First-principles data

1. monoclinic cesium lanthanum actinium sulfide Cs3LaAc2S6 in C2/m: r²SCAN+rVV10 mean atomic volume 33.8 Å3/atom
2. orthorhombic ordered Ba1.5Ca0.5Sb in Immm: r²SCAN+rVV10 mean atomic volume 40.3 Å3/atom
3. cubic barium manganese plutonium oxide Ba2MnPuO6 in Fm-3m: r²SCAN+U mean atomic volume 14.2 Å3/atom
4. monoclinic thallium plutonium vanadium oxide TlPuV2O8 in C2/m: r²SCAN+U mean atomic volume 18.0 Å3/atom